{"formula": "OH-terminated amorphous SiO2 (4.1 groups/nm²) bearing O-Ru(PhEt)(Et-chd·H)* formed from Ru(PhEt)(Et-chd) and O-H*", "case": "reaction Ru(PhEt)(Et-chd·H)* + H2 → RuH(PhEt)(Et-chd·H)* + H* (with that H on an atom that held the fragment), 1.45 nm² supercell, gas pressure 10 Pa", "xc": "transition-state theory on optB88-vdW//r2SCAN+rVV10", "remark": "not checked against measurements; a lower path may exist; one patch of a glass that a learned potential made; other bonds change too; the precursor's own reaction is doubtful; the saddle may be that of another motion; the slab has a lower form; with estimated vibrations", "decadic logarithm of the rate coefficient in s⁻¹ for reaction out of the adsorbed state at 250 °C": 4.9}
{"formula": "amorphous HfO2 with 6.7 OH per nm²", "case": "reaction MoO2Cl2 → MoO2Cl* + Cl* at a full inhibitor layer of trimethoxy(propyl)silane (bound by Si(nPr)(OMe)3 + H* → SiC5H13O2* + CH4O; 2.5 per nm²), less one molecule per cell,, 1.19 nm² cell, gas at 10 Pa", "xc": "transition-state theory on optB88-vdW//r2SCAN+rVV10", "remark": "not checked against measurements; from a constrained structure, not a true saddle; one patch of a glass that a learned potential made; with estimated vibrations", "decadic logarithm of the rate coefficient in s⁻¹ for reaction out of the adsorbed state at 400 °C": 8.3}